Cd₅ZnS₂Te₄ (P3m1) by M11 -> calculated lowest direct bandgap 5.469 eV